Calculated properties

amorphous In-Ga-Zn oxide (In:Ga:Zn = 2:3:1), O atom (bonded to 2 Ga at 1.80 to 1.81 Å), defect-free, quenched sample 5
functional: r²SCAN
remark: such values missed their lab check; a learned potential made the glass
¹⁷O NMR quadrupolar coupling parameter C_Q: -4.80 MHz
EFG asymmetry parameter η: 0.65

inward migration of H at the (111) surface of ferromagnetic Ni, weakest-bound H, 10.5/nm² coverage (5 per cell), rest still adsorbed on the surface, transfer from the most stable site 0–2.15 Å deep to the most stable site 2.15–4.3 Å deep, no tunneling correction
functional: RPBE + harmonic transition-state theory on rescaled rev-vdW-DF2 geometries and vibrations
remark: not checked against measurements
log10 of the rate coefficient in 1/s at 200 °C: 7.2
log10 of the rate coefficient in 1/s at 300 °C: 8.2
log10 of the rate coefficient in 1/s at 400 °C: 8.9